- MgAl2O4 spinel [Fd-3m], interstitial Ar, with the pure elements as reservoirs: r2SCAN with HSE06 band edges (remark: not converged with the cell's size; a lower state may be missing; not checked against measurements) E_form (EF at midgap) 9.00 eV, preferred defect charge q with the electron chemical potential at mid-gap 0.00 e
- amorphous In-Ga-Zn oxide (In:Ga:Zn = 1:1:2), Ga atom (bonded to 4 O; 3.47 Å from the defect) at an O vacancy (charge 0; the missing O was bonded to 2 In and 1 Ga; nearest metals Ga at 1.5 Å, In at 1.7 Å, In at 2.2 Å, Ga at 3.3 Å and Ga at 3.5 Å): r2SCAN (remark: such values missed their lab check; a learned potential made the glass) ⁷¹Ga quadrupole coupling C_Q (eQV_zz/h) -10.3 MHz, EFG asymmetry parameter η 0.24
- rhombohedral Sb2Te3 [R-3m, #166], scandium substituting for antimony: r2SCAN+rVV10 with HSE06 band edges (remark: this method missed its lab check) stable dopant charge state q (the only one) 0.00 e
- BN, PKA on the B sublattice, h-BN structure, bonded to 3 N, 192-atom cell, 0 K, r2SCAN+rVV10 lattice parameters, PKA direction [0.82 0.18 -1 0.92] in four-index notation, 69° off-bond, 0.7 Å impact parameter on the B atom 4.3 Å ahead, individual trajectory, recoil energy 35.7 eV: r2SCAN molecular dynamics PKA displacement at t = 256.26 fs 5.40 Å
- amorphous oxide of Ga and Zn in the atomic ratio 1:5, O atom (bonded to 1 Ga and 3 Zn at 1.93 to 2.07 Å), defect-free, melt-quenched sample 3: HSE06 on r2SCAN geometries (remark: such values missed their lab check; a learned potential made the glass) ¹⁷O quadrupole coupling C_Q (eQV_zz/h) -2.57 MHz
- tungsten silicide (WSi2) [I4/mmm, #139], suspended (110)-oriented film, 1.14 nm in thickness,, 5-atomic-layer slab, ordered N adsorption on the top side at a coverage of 5.6 × 10¹⁴ atoms/cm²: PBEsol on rescaled r2SCAN geometries (remark: this method missed its lab check on elements' work functions) (Φ_top + Φ_bottom)/2 4.91 eV
- transfer of one N(CH3)2 group from adsorbed Al(N(CH3)2)2(acac) to the Al/Ru-terminated RuAl(110) surface to leave adsorbed Al(N(CH3)2)(acac), acac: acetylacetonate: harmonic transition-state theory on r2SCAN+rVV10//rev-vdW-DF2 (remark: the same calculation in rev-vdW-DF2 missed its lab check on barriers; the slab's lower magnetic state isn't used) log₁₀ of the forward rate constant kf (s⁻¹) at 200 °C 3.1, log₁₀ of the forward rate constant kf (s⁻¹) at 300 °C 4.9, log₁₀ of the forward rate constant kf (s⁻¹) at 400 °C 6.2, log10 of the reverse reaction rate per site in s⁻¹ at unit coverages and 300 °C 4.5, log10 of the reactive uptake coefficient per gas-surface collision at T = 300 °C 0.0
- dissociation of adsorbed BH2OC(CH3)(CHC(CH3)(O)) into adsorbed BHOC(CH3)(CHC(CH3)(O)) and an adsorbed H atom on the (111) surface of Ni: r2SCAN+rVV10//rev-vdW-DF2 (remark: the same calculation in rev-vdW-DF2 missed its lab check; a lower, chelated state may have been missed) activation energy from the adsorbed reactant 0.17 eV